DFT results

Compound & Space group & Theory & Remark & Largest principal electron effective mass (G₀W₀) [m₀] \\
\hline
vanadium pentoxide & P4/nmm, No. 129 & G₀W₀@r2SCAN & or more & 50 \\